1. Ga$_{4}$Ge$_{4}$TeS$_{3}$ (Pm, no. 6): HSE06 (remark: doubtful: it includes the strain energy of another functional's geometry) mixing enthalpy with respect to R$\bar{3}$m GaGeTe and R$\bar{3}$m GaGeS 6.976 meV/atom